{"formula": "YPtAg2", "sg": "I4/mmm", "case": "neutral Pt-on-Y antisite, 36-atom cell, from the pure elements", "xc": "r2SCAN+D3(BJ)-ATM+SOC", "remark": "doubtful: it includes the strain energy of another functional's geometry", "formation energy [eV]": 3.14}
{"formula": "Rb2CdZn2O4", "sg": "C2/m", "case": "neutral O interstitial, 36-atom cell, from the pure elements", "xc": "r2SCAN+D3(BJ)-ATM", "formation energy [eV]": 0.65}
{"formula": "InNScZr2", "sg": "P4/mmm", "case": "V(Zr) (q = 0), 30-site supercell, all Δμ = 0 relative to the elemental phases", "xc": "MACE-MPA-0 (machine-learned potential)", "formation energy [eV]": 2.28}
{"formula": "Mo2Te8TiW", "sg": "P-6m2", "case": "W(Mo) (q = 0), 48-site supercell, all Δμ = 0 relative to the elemental phases", "xc": "r2SCAN+SOC", "remark": "doubtful: it includes the strain energy of another functional's geometry", "formation energy [eV]": 0.70}